Compound, Symmetry, Case, Method, Result
Fe5Co2PdNi2, "P4/mmm, no. 123", P = 6 GPa, PET-OMat-S (machine-learned potential), V/N 11 Å³ per atom
Pr4NiIn, "F-43m, no. 216", -, PBE, length of lattice vector a 14.10 angstrom
PtWS4, P2/m, -, PBE, theoretical Eg 0.0 eV
InCu7O4, "C2/m, no. 12", -, r2SCAN, theoretical minimum direct energy gap 0.666 eV
LuAlO3, "R3c, no. 161", lattice parameters set to InAlO3 values, r2SCAN, electron effective mass 0.39 m0
SnO, -, "sheet, +1% uniaxial strain along a shortest lattice vector", PBEsol, E_vac − E_CBM 2.5 eV
GeSiO4, "P312, no. 149", -, PBEsol, V/N 17 Å³ per atom
ZnFeGa4O8, "F-43m, no. 216", P = 9 GPa, LDA, net magnetization 0.3 Bohr magnetons per atom